Calculated properties

## V_Ge near the interface of Si<sub>0.5</sub>Ge<sub>0.5</sub> grown pseudomorphically on Si(001), 4.9 Å into Si<sub>0.5</sub>Ge<sub>0.5</sub> from interface 1, local environment 2 Ge + 2 Si
HSE06 results
remark: one site in one model
total spin magnetic moment (q = -2): 0.00 μ_B
minimum Si-Ge distance across the vacancy (q = -2): 2.63 Å